First-principles data

According to r2SCANh, BaSrMg4Ti4O14 in Cm, #8 (remark: doubtful: it includes the strain energy of another functional's geometry) has an enthalpy of mixing ΔH_mix from the Cm end members SrMg2Ti2O7 and BaMg2Ti2O7 of 1.131 meV/atom.